Computed values

1. clean (111) surface of palladium, surface Pd atom (bonded to 9 Pd, and to C of the adsorbate; 0.2 Å above the adsorbate-free surface's top heavy atom; one of 5 alike) beside reacted Mo(CO)6 (split into C5MoO5 (on Pd) and CO (on Pd)), surface coverage 0.95 nm⁻²: PBEsol ΔSCF on r2SCAN+rVV10 geometries (remark: its lab check passed, but had no case like this; other products may be lower) Pd 3d5/2 binding energy (referenced to the Fermi level, calibrated to one measured line) 335.55 eV, Pd 3d5/2 core-level shift with respect to the substrate line 0.46 eV